Simulation summary

With HSE06 (partly with r2SCAN force constants) + T-matrix and Boltzmann transport, we obtain for a substitutional F atom (FC) in cubic diamond (C) (charge +1, no free-carrier scattering, 1e20 defects/cm³) (remark: the same calculation in r2SCAN missed its lab check on dopants that give free carriers; from a small supercell, whose images affect the defect strongly) a phonon thermal conductivity degradation (T = 300 K) of 74 % and a Δ(1/κ) at room temperature of 1.1 m K/kW.
Calculations on a substitutional Fe impurity at the Si site (FeSi) in 3C-SiC (charge -1, 5 unpaired electrons, no free-carrier scattering, 1e20 defects/cm³) with HSE06 (partly with r2SCAN force constants) + T-matrix and Boltzmann transport (remark: the same calculation in r2SCAN missed its lab check on dopants that give free carriers; the defect's scattering is probably a little low; leaves out scattering by the defect's spin or reorientation; may not be converged in the phonon mesh) yield a phonon thermal conductivity degradation (T = 300 K) of 50 % and a Δ(1/κ) at room temperature of 1.8 m K/kW.
With HSE06 (partly with r2SCAN force constants) + T-matrix and Boltzmann transport, we obtain for La on Ga's site in zinc-blende GaAs in F-43m (neutral, La relaxed off the site, 1e20 defects/cm³) (remark: the same calculation in r2SCAN missed its lab check; from a small supercell, whose images affect the defect strongly; rough, as an atom is too loosely held to be harmonic) a phonon thermal conductivity degradation (T = 300 K) of 63 % and a Δ(1/κ) at room temperature of 37 m K/kW.
With HSE06 (partly with r2SCAN force constants) + T-matrix and Boltzmann transport, we obtain for interstitial B (B_i) in wurtzite AlN (charge +3, no free-carrier scattering, 1e20 defects/cm³, averaged over directions) (remark: the same calculation in r2SCAN missed its lab check on dopants that give free carriers; the defect's scattering is probably a little low; from a small supercell, whose images affect the defect strongly) a phonon thermal conductivity degradation (T = 300 K) of 61 % and a Δ(1/κ) at room temperature of 4.7 m K/kW.
With PBEsol (partly with r2SCAN force constants) + T-matrix and Boltzmann transport, we obtain for a substitutional Ge impurity at the Ga site (GeGa) in wurtzite GaN (charge +1, no free-carrier scattering, 1e20 defects/cm³, averaged over directions) (remark: the same calculation in r2SCAN missed its lab check on dopants that give free carriers; the defect's scattering is probably a little low) a phonon thermal conductivity degradation (T = 300 K) of 10 % and a Δ(1/κ) at room temperature of 0.52 m K/kW.
Calculations on V on Zn's site in ZnInGaO4 in R3m (ordered model, charge +3, no free-carrier scattering, 1e20 defects/cm³, averaged over directions) with r2SCAN + T-matrix and Boltzmann transport (remark: this method missed its lab check on dopants that give free carriers; the defect's scattering is probably a little low; the real, disordered material conducts heat much less well; probably a little high, from the phonon mesh) yield a phonon thermal conductivity degradation (T = 300 K) of 31 % and a Δ(1/κ) at room temperature of 18 m K/kW.